Cd3Hg3Se2Te4 in P1, neutral Cd vacancy (site 2 of 3), 24-atom cell, from the pure elements by r2SCAN+rVV10+SOC (remark: doubtful: it includes the strain energy of another functional's geometry) → energy of formation 2.29 eV
trigonal InGaAl4As6 in P3m1, #156, neutral point defect As_In, vs. pure elements, 48 atoms/cell by mBEEF (remark: doubtful: it includes the strain energy of another functional's geometry) → energy of formation 1.49 eV
ScIrCoGa in F-43m, La substituting for Sc, 1 in 8 by PBEsol+DMFT → largest paramagnetic-state d-shell local moment at long times 0.193 Bohr magnetons, maximum equal-time d-shell moment 1.443 Bohr magnetons
tetragonal Ba2IrPtGe in P4/nmm, #129 by DFT-PBEsol → K0 54 GPa
tetragonal Co2NiAg in I4/mmm, #139, (100) surface plane, slab thickness = 7.1 Å by PET-OMat-S (machine-learned potential) → specific surface energy 1.60 J/m2
Ta7Cr6 in R-3m by MACE-MPA-0 (machine-learned potential) → wavenumber of the lowest-lying optical phonon at the Brillouin zone centre (negative if imaginary) 44.96 cm-1
RbNa4I5 in C2/m, (010) surface, 9.3 Å film by DFT (LDA) (remark: doubtful: it includes the strain energy of another functional's geometry) → specific surface energy 0.27 J/m2
monoclinic Ga2AlP3 in Cm, #8, neutral point defect Al_i, vs. pure elements, 36 atoms/cell by MS1 (remark: doubtful: it includes the strain energy of another functional's geometry) → energy of formation 4.65 eV
Gd3AlO6 in Cmc21, neutral O vacancy (site 4 of 4), 40-atom cell by DD-r2SCANH → computed largest eigenvalue gap in the neighborhood of the Fermi level 3.934 eV, computed energy gap between occupied and unoccupied states 2.096 eV, net spin magnetisation per cell 84 Bohr magnetons, maximum site-projected spin moment 6.955 Bohr magnetons
tetragonal Ti5Co4Pd in P4/mmm, #123, neutral point defect V_Co (site 1 of 2), vs. pure elements, 40 atoms/cell by DFT (r2SCAN) (remark: doubtful: it includes the strain energy of another functional's geometry) → energy of formation 1.76 eV
TaSn3S8 in C2/m, sheet, 2 layers by optPBE-vdW → cleavage energy Ecl 0.31 J/m2
monoclinic Au2HgSiSTeSe2 in Cm, #8 by DFT (r2SCAN) (remark: doubtful: it relaxed to a cell whose proportions differ from the given one's by over 8%) → atomic volume 26.5 Å³ per atom
monoclinic Rb2HOCl in P2_1/m, #11, (100) surface plane, slab thickness = 12.5 Å by PBEsol+D3(BJ) (remark: doubtful: it includes the strain energy of another functional's geometry) → specific surface energy 0.32 J/m2
ScHfAg, (001) thin film, ~12 Å thick ({001} of the parent tetragonal lattice) by hybrid DFT (HSE06) → WF 3.75 eV
monoclinic Sn6Se5 in C2/m, #12 by DFT-PBEsol → DOS within ~0.4 eV of EF 0.347 states/eV per atom
orthorhombic Rb2PtTe2 in Immm, #71 by hybrid DFT (HSE06) → computed electronic band gap 1.70 eV
β-sulfuric anhydride in P2_1/c, #14 by r2SCAN0 → computed largest eigenvalue gap in the neighborhood of the Fermi level 8.983 eV, computed energy gap between occupied and unoccupied states 8.983 eV
LiNbO3-type zinc metatitanate in R3c, #161, point defect Ta_Ti, 1 out of 14 by DFT (r2SCAN) → net spin magnetisation per cell 1 Bohr magnetons, maximum site-projected spin moment 0.122 Bohr magnetons
CdBiS2Cl in C2/m by MS-PBEl → computed lowest direct band-gap energy E_dir 2.050 eV
melilite-type Sr2MnSi2O7, neutral point defect Sr_Mn, supercell size: 48 atoms by hybrid DFT (HSE06) → average outward displacement of the defect's nearest neighbors 0.268 Å, maximum host-atom displacement 0.304 Å
FeCr2O4 in Cmcm, neutral H interstitial, 42-atom cell, from the pure elements by DFT (r2SCAN) (remark: doubtful: it includes the strain energy of another functional's geometry) → energy of formation 1.59 eV
HfZrNb2Si2 in I4mm by hybrid DFT (HSE06) (remark: doubtful: it includes the strain energy of another functional's geometry) → enthalpy of formation -0.83 eV atom⁻¹
tetragonal YIrAsO in P4/nmm, #129, point defect Sn_Ir, 1 out of 8 by vdW-DF2 → DOS within ~0.4 eV of EF 0.341 states/eV per atom
La8Ga2Si in P-1 by DFT (r2SCAN) → a-axis length 5.186 Å, b 7.136 Å, unit-cell edge length c 9.914 Å